compound	space group	system	theory	remark	result
L12 Pt3Fe	-	+3% uniaxial strain along [110]	MACE-MPA-0 (machine-learned potential)	not the ground state; without LO-TO splitting	top zone-centre optical mode 183 cm^-1
InFeMn2	F-43m	on the lattice of Mn2FeAl	LDA	-	DOS within ~0.2 eV of EF 1.676 states/eV per atom; average Fermi velocity 1.145 10⁵ m/s; spin polarization P close to the Fermi level 3.05 %; largest on-site spin moment 2.443 μB